First-principles data

an O vacancy with added 2 H near the interface of amorphous SiO2 on amorphous InGaZnO4, 6.4 Å into the amorphous InGaZnO4 from interface 1 by DFT-r2SCAN (remark: one site in one model; a nearby site is lower; a lower state of another sort isn't counted; a lower structure may be missing; the passivant doesn't stay bonded at the defect; includes a wider rearrangement of the stack; an unsure charge correction; its depth differs with its charge; not checked against measurements) => energy released on binding 2 free H atoms, for EF = E_VBM of amorphous InGaZnO4 9.41 eV, energy released on binding 2 free H atoms, for EF at mid-gap of amorphous InGaZnO4 7.90 eV, Eb relative to 2 free H atoms (positive if bound), EF at the CBM of a-InGaZnO4 6.39 eV